Calculated properties

r2SCAN gives BeGeAsP (Cc) a nearest neighbours (Be–P) of 2.17 Å, a nearest neighbours (Be–As) of 2.26 Å and a nearest neighbours (Ge–P) of 2.34 Å.

r2SCAN predicts that TbAsSe (Pnma) has a nearest neighbours (As–As) of 2.56 Å and a nearest neighbours (Tb–Se) of 2.89 Å.

r2SCAN predicts that cementite-type Cr3C has a nearest neighbours (Cr–C) of 2.05 Å.

r2SCAN predicts that CuRuF7 (Imma) has a nearest neighbours (Cu–F) of 1.84 Å and a nearest neighbours (Ru–F) of 1.84 Å.

r2SCAN+rVV10 gives AgBi2F12 (P-1) a nearest neighbours (Bi–F) of 1.97 Å and a nearest neighbours (Ag–F) of 2.11 Å.

r2SCAN+rVV10 predicts that ScCl3 (R-3) has a nearest neighbours (Sc–Cl) of 2.49 Å.

r2SCAN+U gives Ca6Co3ScO12 (C2) a nearest neighbours (Co–O) of 1.90 Å, a nearest neighbours (Sc–O) of 2.10 Å and a nearest neighbours (Ca–O) of 2.32 Å.

r2SCAN predicts that strontium hexafluorozirconate (Cmme) has a nearest neighbours (Zr–F) of 2.03 Å and a nearest neighbours (Sr–F) of 2.48 Å.

r2SCAN gives monazite-type bismuth phosphate a nearest neighbours (P–O) of 1.53 Å and a nearest neighbours (Bi–O) of 2.37 Å.

r2SCAN predicts that B2 IrAl (Pm-3m) has a nearest neighbours (Ir–Al) of 2.59 Å.

r2SCAN predicts that BaFeN2 (Cmce) has a nearest neighbours (Fe–N) of 1.78 Å and a nearest neighbours (Ba–N) of 2.75 Å.

r2SCAN gives lead sesquioxide (R-3) a nearest neighbours (Pb–O) of 2.18 Å.

r2SCAN+U gives V4O9 (C2/m) a nearest neighbours (V–O) of 1.59 Å.

r2SCAN gives praseodymium metaborate (C2/c) a nearest neighbours (B–O) of 1.33 Å and a nearest neighbours (Pr–O) of 2.40 Å.

r2SCAN+rVV10 predicts that indium monosulfide (P6_3/mmc) has a nearest neighbours (In–S) of 2.52 Å.

r2SCAN predicts that Rb2Zn(H2P2O7)2·2H2O (P-1) has a nearest neighbours (H–O) of 0.98 Å, a nearest neighbours (P–O) of 1.50 Å, a nearest neighbours (Zn–O) of 2.06 Å and a nearest neighbours (Rb–O) of 2.89 Å.

r2SCAN gives Na3LiWO5 (P-1) a nearest neighbours (W–O) of 1.82 Å, a nearest neighbours (Li–O) of 1.99 Å and a nearest neighbours (Na–O) of 2.24 Å.

r2SCAN+U gives Mg6NiO8 (Fm-3m) a nearest neighbours (Ni–O) of 1.89 Å and a nearest neighbours (Mg–O) of 2.08 Å.

r2SCAN predicts that Li2SnS3 (C2/c) has a nearest neighbours (Sn–S) of 2.55 Å and a nearest neighbours (Li–S) of 2.56 Å.

r2SCAN+U gives FeInAlF6 (C2) a nearest neighbours (Al–F) of 1.81 Å, a nearest neighbours (Fe–F) of 2.07 Å and a nearest neighbours (In–F) of 2.75 Å.

r2SCAN gives YNiC2 (Amm2) a nearest neighbours (C–C) of 1.37 Å, a nearest neighbours (Ni–C) of 1.93 Å and a nearest neighbours (Y–C) of 2.64 Å.

r2SCAN+rVV10 gives lanthanum diselenide (P2_1/c) a nearest neighbours (Se–Se) of 2.48 Å and a nearest neighbours (La–Se) of 3.02 Å.

r2SCAN gives Cs2Co3S4 (Ibam) a nearest neighbours (Co–S) of 2.30 Å and a nearest neighbours (Cs–S) of 3.56 Å.

r2SCAN predicts that Ag2Cu2TiS4 (I-42m) has a nearest neighbours (Ti–S) of 2.29 Å, a nearest neighbours (Cu–S) of 2.32 Å and a nearest neighbours (Ag–S) of 2.57 Å.

r2SCAN gives MgPtTeO6 (P-31c) a nearest neighbours (Te–O) of 1.94 Å, a nearest neighbours (Pt–O) of 2.01 Å and a nearest neighbours (Mg–O) of 2.15 Å.

r2SCAN+rVV10 gives hexagonal lanthanum chloride a nearest neighbours (La–Cl) of 2.95 Å.

r2SCAN+U+rVV10 gives Cs6Fe2O5 (Cm) a nearest neighbours (Fe–O) of 1.87 Å and a nearest neighbours (Cs–O) of 2.86 Å.

r2SCAN+rVV10 predicts that HgSnSe (P3m1) has a nearest neighbours (Sn–Se) of 2.83 Å and a nearest neighbours (Hg–Sn) of 3.08 Å.

r2SCAN predicts that Ag5VS4F2 (Amm2) has a nearest neighbours (V–S) of 2.17 Å and a nearest neighbours (Ag–F) of 2.37 Å.

r2SCAN+rVV10 predicts that ordered InAs0.5P0.5 (P-4m2) has a nearest neighbours (In–P) of 2.56 Å and a nearest neighbours (In–As) of 2.62 Å.

r2SCAN+rVV10 predicts that Tl3VSe4 (I-43m) has a nearest neighbours (V–Se) of 2.28 Å and a nearest neighbours (Tl–Se) of 3.16 Å.

r2SCAN predicts that KHSiO3 (Cmce) has a nearest neighbours (H–O) of 1.01 Å, a nearest neighbours (Si–O) of 1.58 Å and a nearest neighbours (K–O) of 2.66 Å.